DFT results

## strontium beryllium indium iodide Sr₃BeIn₈I₃₂ (space group P1)
DFT-HSE06 results
calculated band gap: 2.47 eV

## BaSrLaAlO₅ (space group P4/nmm)
DFT-HSE06 results
calculated band gap: 4.14 eV

## NaSbO₃·H₂O (space group C2/m)
DFT-HSE06 results
calculated band gap: 4.80 eV

## TeSe (space group P1)
DFT-HSE06 results
calculated band gap: 1.02 eV
lab value: Se0.5Te0.5 (alloy, P3121): optical gap 0.75 eV (approximate, nominal composition, optical absorption)

## barium palladium arsenide Ba₂PdAs (space group P2₁/m)
DFT-r2SCAN results
calculated band gap: 0.00 eV

## Mg3BeTe4 (space group Pmn21)
DFT-r2SCAN results
calculated band gap: 3.13 eV

## manganese tungsten oxide Mn₃WO₆ (space group R3̄)
DFT-HSE06 results
calculated band gap: 2.75 eV

## ScHf2NbCo8 (space group R3m)
DFT-r2SCAN results
calculated band gap: 0.00 eV